Calculated properties

We ran ωB97X-D3(BJ) on gaseous nHexNH2⁺ (doublet, cation of: hexylamine) and found that its highest Hirshfeld spin population on one CH2 group is 0.14 and its Hirshfeld spin population on the NH2 group is 0.67.